Simulation summary

Compound, Space group, Case, Theory, Remark, ⁹¹Zr isotropic hyperfine coupling constant [MHz]
baddeleyite (ZrO2), -, "nitrogen-on-oxygen substitution paired with a carbon-on-oxygen substitution, charge 0, spin 1/2, on the O site with 4 Zr at a mean 2.21 Å and the O site with 3 Zr at a mean 2.09 Å, about C1 symmetry, nucleus: Zr with 6 O at 2.08 to 2.21 Å and 1 C at 2.46 Å, 3.04 Å from the atom with the most spin", DD-PBE0 on HSE06 geometries, this charge is never the stable one; the isotropic part is numerically unsure by about 3 MHz; the isotropic part lacks core polarization, -60.4
ordered Hf0.5Zr0.5O2, Pc, "magnesium-on-hafnium substitution paired with a lanthanum-on-hafnium substitution, polar orthorhombic phase, Hf and Zr in alternate (001) planes, charge 0, spin 1/2, about C1 symmetry, nucleus: Zr with 7 O at 2.04 to 2.30 Å, 2.1 Å from the atom with the most spin", PBEsol on HSE06 geometries, "a lower, rearranged state exists; the isotropic part is numerically unsure by about 3 MHz; the isotropic part lacks core polarization", 7.42